Simulation summary

The V_Ni–Br complex in Ni3Si in #221 (11 Ni and 1 Si neighbouring Br, after migration of one Si from its own sublattice to that of Ni) was studied in r²SCAN, where its ħω_min of the three Br normal modes (frozen host) equals 16 meV, its second-lowest of the three local vibrational mode energies of Br (host atoms fixed) equals 18 meV and its energy of the highest of the three local vibrational modes of Br in a frozen host lattice equals 21 meV. Within r²SCAN, the V_Ti–Br complex in TiAlN2 in #141 (Br surrounded by 6 N, 3 Ti and 1 Al, one Al atom leaving its own site for an Ti site) is found to have a ħω_min of the three Br normal modes (frozen host) of 29 meV, a second-lowest of the three local vibrational mode energies of Br (host atoms fixed) of 30 meV and an energy of the highest of the three local vibrational modes of Br in a frozen host lattice of 36 meV.